First-principles data

PBE run on orthorhombic vanadium tungsten silicide (VWSi4) in Cmmm, (010) facet, 15.6 Å film finished: theoretical energy gap = 0.0 eV
PBE run on hexagonal tantalum sulfide (TaS) in P-6m2, (11-20) facet, 9.8 Å film finished: surface energy σ = 1.1 J/m2